According to PET-OMat-S (machine-learned potential), NaLiTiCoO4 (Cm) (remark: doubtful: the cell and its end members may not have kept one structure) has an E_mix (ref. NaLiCo2O4 and NaLiTi2O4, both C2/m) of -187.0 meV per atom.